{"compound": "Al-terminated C2/m CuAl(20-1) with a flat, clean surface", "system": "cut with its top layer 0.51 Å above the next (Al) layer, termination variant 1, primitive surface cell, cell with β = 125°", "method": "PBEsol + Boltzmann transport", "remark": "the same calculation in r2SCAN missed its lab check on pure metals", "diffuse scattering fraction 1 - p (0 for specular scattering)": 0.661, "direction-averaged (ρ − ρ_bulk)·d per surface of a thick film [μΩ cm nm]": 15.51, "Δρ·d per surface, thick-film limit, I ∥ [010] [μΩ cm nm]": 7.93, "Δρ·d per surface, thick-film limit, I ∥ [102] [μΩ cm nm]": 23.18, "1 - p, unrelaxed (0 for a specular surface)": 0.660, "fully diffuse value of one surface's contribution to (ρ − ρ0)d in a thick film [μΩ cm nm]": 23.45}